Computed values

Formula, Symmetry, Case, Theory, Remark, Formation energy [eV]
LaPd5, P6/mmm, "neutral Pd vacancy (8-fold site), 36-atom cell, La-rich", SevenNet-0 (machine-learned potential), -, 0.37
Ca3VCAs2, "P-6m2, No. 187", "neutral Va(V), 28-atom supercell, elemental reference states", DFT-PBE, -, 0.65
HfTiVN3, "P3m1, No. 156", "neutral Va(Ti), 24-atom supercell, elemental reference states", PET-MAD-S 1.6 (machine-learned potential), -, 2.91
WMo2Ge6, C2/m, "neutral W-on-Ge antisite (next to 5 Ge, 3 Mo and 2 W), 27-atom cell, from the pure elements", PET-OMAD-S (machine-learned potential), -, 2.15
Ga2AlSb3, "P3m1, No. 156", "neutral Ga(i), 24-atom supercell, elemental reference states", revPBE, doubtful: it includes the strain energy of another functional's geometry, 1.64
ordered In0.5Ga0.5S, "P-6m2, No. 187", "neutral In(Ga), 32-atom supercell, elemental reference states", SevenNet-l3i5+D3(BJ) (machine-learned potential), -, 0.14
Hf2TiNiSi8, "Pm, No. 6", "neutral Hf(i), 24-atom supercell, elemental reference states", DFT-PBE, doubtful: it includes the strain energy of another functional's geometry, 3.07
NbW4, "I4/mmm, No. 139", "neutral W(Nb), niobium-rich, 25 atoms/cell", DFT (r2SCAN), -, 0.24
AgCuGa2Se4, I-4, "neutral Ag vacancy, 32-atom cell, from the pure elements", vdW-DF, doubtful: it includes the strain energy of another functional's geometry, -0.72
B20 cobalt monosilicide, -, "neutral Va(Co), silicon-rich, 32 atoms/cell", DFT-PBE, doubtful: it includes the strain energy of another functional's geometry, 0.24
Cd2Sn3O8, "C2/m, No. 12", "neutral Va(Cd), 26-atom supercell, elemental reference states", MACE-MPA-0 (machine-learned potential), -, 5.34
ordered Sc0.75In0.125Al0.125N, "Pmmm, No. 47", "neutral Va(Sc) (site 1 of 3), 32-atom supercell, elemental reference states", SevenNet-l3i5 (machine-learned potential), -, 6.87
Si2CGe, "P-4m2, No. 115", "neutral C(Ge), 32-atom supercell, elemental reference states", DFT-PBE, -, -0.62
wurtzite germanium carbide, -, "neutral Ge(i), germanium-rich, 48 atoms/cell", r²SCAN+D3(BJ)-ATM, doubtful: it includes the strain energy of another functional's geometry, 10.84
Al2SbBi, "P-4m2, No. 115", "neutral Va(Bi), 32-atom supercell, elemental reference states", PBE+D3(BJ), doubtful: it includes the strain energy of another functional's geometry, 1.79
ordered HgS0.5Se0.5, "P-4m2, No. 115", "neutral Va(S), 32-atom supercell, elemental reference states", PET-OMAD-S (machine-learned potential), -, 1.17
ScGe2SbTe5, "P3m1, No. 156", "neutral Va(Te) (next to 3 Sc), 36-atom supercell, elemental reference states", rVV10, -, 2.98
ordered Cs0.5K0.5Ag2Cl2I0.5Br0.5, "Pm, No. 6", "neutral O(i), 24-atom supercell, elemental reference states", MACE-MPA-0 (machine-learned potential), -, 0.51
ordered MoS1.5Se0.5, "P3m1, No. 156", "neutral S(i), 24-atom supercell, elemental reference states", PBE+D3(BJ), -, 2.62
TaMoSSe3, P3m1, "neutral Mo vacancy, 24-atom cell, from the pure elements", optB88-vdW, doubtful: it includes the strain energy of another functional's geometry, 4.71
C15b Laves phase MgCu4Sn, -, "neutral Va(Cu), 24-atom supercell, elemental reference states", DFT (r2SCAN), -, 1.13
MgCd2O3, P-3m1, "neutral Mg vacancy, 24-atom cell, from the pure elements", DFT-PBE, -, 7.21
BiSb3Se3Te3, "Cm, No. 8", "neutral Bi(Se) (next to 3 Bi and 3 Sb), 30-atom supercell, elemental reference states", DFT (LDA), doubtful: it includes the strain energy of another functional's geometry, 1.59
zinc telluride, "Imm2, No. 44", "neutral Va(Zn), 32-atom supercell at -3% equibiaxial strain parallel to (110), Te-rich growth conditions", PET-MAD-S 1.6+D3(BJ) (machine-learned potential), -, 1.31